* bare m-ZrO₂(001) in a rearranged geometry after 1:2 exchange of oxygen for fluorine at 8.4 O sites/nm², surface area of 1.07 nm² per cell: r2SCAN+rVV10 (remark: a rebuilt layer, which a real surface needn't reach; from a provisional projection) mean F-Zr ICOHP for added F bonded to 2 Zr -3.92 eV, mean fluorine–zirconium bond order (ICOBI) for added fluorine bound to 2 Zr 0.42